- beta-mercury(II) sulfide in F-43m, (110) facet, 4.2 Å thin film: PBEsol valence band maximum below the vacuum level 5.5 eV; vs observed: HgS (phase not stated): ionisation energy 5.9 eV (photoelectric threshold)
- Al<sub>4</sub>PAs<sub>2</sub>Sb in P3m1, (11-20) facet, 10.2 Å thin film: r2SCAN valence band maximum below the vacuum level 5.2 eV